Q: What does B3LYP-D4/C-PCM give for the fourth transition state in the aqueous cleavage of the Si-O bond of Si(NHSiH3)2(OH)-OSiH3 (a cluster model of silicon oxynitride) by HF with H3O⁺ (3 further explicit waters, etchant at 1 mol/L, its parts already together, associative path; at this point: 2 H transfers)?
A: The Si–O distance to the leaving group is 1.836 Å and the magnitude of the unstable-mode frequency is 510 cm⁻¹.

Task: estimate the LAK on r2SCAN geometries result for a Ga atom (bonded to 4 O; 3.33 Å from the defect) at interstitial H (charge -1; as a hydroxyl; nearest metals Ga at 2.4 Å, In at 2.5 Å, In at 2.8 Å, In at 3.2 Å and Zn at 3.3 Å) in amorphous InGaZnO4 generated with a cooling rate of 3 K/ps (remark: such values missed their lab check; a learned potential made the glass; it may ionize in a larger cell; metals trap two of the electrons, and in HSE06 such forms are almost never as stable as charge +1; includes a lasting rearrangement of the glass).
Answer: ⁷¹Ga quadrupolar coupling constant C_Q -19.8 MHz

Task: estimate the DFT-r2SCAN result for a Zn atom (bonded to 3 O at 1.81 to 1.92 Å) in amorphous Ga-Zn-O with Ga:Zn = 1:2 (no defects, quench #1) (remark: such values missed their lab check; a learned potential made the glass).
Answer: ⁶⁷Zn quadrupolar coupling constant C_Q 54.6 MHz and asymmetry parameter of the nuclear quadrupole interaction 0.57

Task: estimate the rev-vdW-DF2//r2SCAN+rVV10 result for the β-Si3N4(0001) surface bearing 6.0 NH2 and 6.0 NH per nm², with adsorbed SiCl4 (undissociated, 0.67 molecules/nm²) (remark: not checked against measurements).
Answer: ΔE_ads (negative means binding) -0.36 eV

Task: estimate the ωB97M-V//r2SCAN+rVV10 result for O2 on CH3-passivated amorphous SiO2 with 4.1 Si-bound CH3 groups per square nanometre (undissociated, 0.69 molecules/nm²) (remark: not checked against measurements; one small patch, and a learned potential made the glass; at best metastable, as a reacted form is lower in r2SCAN+rVV10).
Answer: ΔE_ads (negative means binding) -0.13 eV

Q: What does r2SCAN+rVV10 give for a shorted capacitor of tetragonal (P4mm) KNbO3 (001) between VO2-ended SrVO3(001) electrodes (17 cation planes thick, ending in KO, cubic perovskite SrVO3 strained to fit the film, abrupt single-domain model, planes counted from the interface that the polarization points away from) (remark: not checked against measurements)?
A: The DOS(EF) of cation plane 1 is 0.0064 per eV per cation, the DOS(EF) of cation plane 2 is 0.063 per eV per cation, the DOS(EF) of cation plane 3 is 0.00079 per eV per cation, the DOS(EF) of cation plane 4 is 0.0086 per eV per cation, the DOS(EF) of cation plane 5 is 0.00011 per eV per cation and the DOS(EF) of cation plane 6 is 0.0013 per eV per cation.

Task: estimate the B2GP-PLYP-D3(BJ)//ωB97X-D3(BJ) result for gaseous InCl(OEt) (name: chloro(ethoxo)indium) (remark: not checked against measurements; the ion is at best metastable).
Answer: adiabatic ionisation energy 7.55 eV

Q: What does TASK give for O vacancy near the amorphous Al2O3/amorphous InGaZn4O7 interface (3.8 Å deep in the a-InGaZn4O7 layer measured from interface 2, bonded to 1 Ga, 1 In and 1 Zn) (remark: one site in one model; the glass itself may hold the carrier; the defect moves or rebonds away from this site; a nearby site is lower; a lower state of another sort isn't counted; not converged with the cell's size; a lower structure may be missing; the same calculation in HSE06 missed its lab check)?
A: The thermodynamic charge-state transition energy (+2/0) measured from the valence band top of amorphous InGaZn4O7 is 0.84 eV.

Q: What does DD-RSH-CAM give for Na on the Hf site in o-hafnium(IV) oxide [Pca2_1, No. 29]?
A: The (-/3-) thermodynamic transition level above the valence band edge is 2.26 eV and the (-/3-) thermodynamic transition level below the conduction band edge is 4.84 eV.

Q: What does r2SCAN+rVV10 give for the reaction GeH4(g) → GeH3* + H* (dissociative adsorption; GeH3 goes to the P atom and H to the Si atom) at the two atoms of one dimer (bare Si and bare P) on clean Si(001)-(2×1) (A = 2.36 nm² per surface cell)?
A: The TS distance between the Ge and P atoms that become bonded is 2.88 Å, the TS distance between the H and Si atoms that become bonded is 1.58 Å, the TS bond length of the Ge–H bond that is cleaved is 1.87 Å and the lower bound on the TS imaginary frequency is 209 cm⁻¹.

Q: What does ωB97X-D3(BJ) give for the gas-phase ligand exchange Ru(C2H5)Cp(CO)2 + BH3 → RuHCp(CO)2 + BH2CH2CH3?
A: The Δ‡S at 298 K and 1 bar (singlet PES, referenced to separated reactants) is -150.7 J/(mol K) and the ΔE_ZPE (singlet TS minus separated reactants) is 7.6 kJ mol⁻¹.

Q: What does transition-state theory on r2SCAN+rVV10 give for the reaction O-H* + HfCl4 → O-HfCl3* + HCl (first ligand exchange) on TiN(111), with a full layer of O in the places of the next N, and H on one O in three (A = 0.93 nm² per surface cell) (remark: this method missed its lab check on barriers; a higher saddle may lie on the way)?
A: The log10(k/s⁻¹) from the adsorbed state at 100 °C is 4.1, the log10(k/s⁻¹) from the adsorbed state at 200 °C is 6.0, the log10(k/s⁻¹) from the adsorbed state at 300 °C is 7.3 and the log10(k/s⁻¹) from the adsorbed state at 400 °C is 8.1.